{"formula": "HfVO₄", "sg": "P-42₁m", "case": "(100) surface, d_slab = 7.0 Å", "xc": "WC", "remark": "doubtful: it includes the strain energy of another functional's geometry", "surface energy [J/m2]": 1.06}
{"formula": "MoSi₂C₃", "sg": "Imm2", "case": "(010) surface, d_slab = 4.8 Å", "xc": "DFT (PBE)", "remark": "doubtful: it includes the strain energy of another functional's geometry", "surface energy [J/m2]": 1.60}
{"formula": "ordered NiGe₀.₅Si₀.₅", "sg": "Pmn2₁", "case": "(010) surface, d_slab = 5.3 Å", "xc": "DFT (PBE)", "surface energy [J/m2]": 1.60}
{"formula": "InLiO", "sg": "P4/mmm", "case": "(110) surface, d_slab = 4.3 Å", "xc": "MACE-MPA-0 (machine-learned potential)", "surface energy [J/m2]": 0.67}
{"formula": "TlGaSe2", "sg": "I4/mcm", "case": "(100) surface, 7.8 Å film", "xc": "DFT (PBEsol)", "remark": "doubtful: it includes the strain energy of another functional's geometry", "surface energy [J/m2]": 0.24}
{"formula": "Ba₂InBi", "sg": "Amm2", "case": "(010) surface, d_slab = 8.0 Å", "xc": "DFT (PBE)", "surface energy [J/m2]": 0.55}
{"formula": "ordered In₀.₂Al₀.₈P₀.₆As₀.₄", "sg": "Cm", "case": "(010) surface, d_slab = 8.0 Å", "xc": "PBE+D4", "remark": "doubtful: it includes the strain energy of another functional's geometry", "surface energy [J/m2]": 0.96}
{"formula": "PbSiC2", "sg": "R3m", "case": "(11-20) surface, 6.8 Å film", "xc": "PBE+D3", "remark": "doubtful: it includes the strain energy of another functional's geometry", "surface energy [J/m2]": 0.53}
{"formula": "TiSiC₂", "sg": "R3m", "case": "(11-20) surface, d_slab = 9.5 Å", "xc": "SevenNet-l3i5 (machine-learned potential)", "surface energy [J/m2]": 1.63}
{"formula": "Li5Al4", "sg": "P-3m1", "case": "(10-10) surface, 7.7 Å film", "xc": "SevenNet-0 (machine-learned potential)", "surface energy [J/m2]": 0.79}
{"formula": "Cd3SSeTe", "sg": "Imm2", "case": "(010) surface, 4.4 Å film", "xc": "DFT (PBE)", "surface energy [J/m2]": 0.20}
{"formula": "Co₃Ni₂", "sg": "C2/m", "case": "(001) surface, d_slab = 3.9 Å", "xc": "MEAM (force field)", "surface energy [J/m2]": 2.15}
{"formula": "RuIr₆", "sg": "C2/m", "case": "(100) surface, d_slab = 8.5 Å", "xc": "DFT (PBEsol)", "surface energy [J/m2]": 3.59}
{"formula": "indium(II) telluride", "sg": "P6₃/mmc", "case": "(10-10) surface, d_slab = 7.5 Å", "xc": "DFT (PBE)", "surface energy [J/m2]": 0.21}
{"formula": "zinc-blende ZnS", "sg": "F-43m", "case": "(110) surface, d_slab = 9.5 Å", "xc": "DFT-LDA", "remark": "doubtful: it includes the strain energy of another functional's geometry", "surface energy [J/m2]": 0.66}
{"formula": "Cu3Zn", "sg": "R-3m", "case": "(11-20) surface, 5.1 Å film", "xc": "DFT (PBE)", "remark": "doubtful: it includes the strain energy of another functional's geometry", "surface energy [J/m2]": 1.32}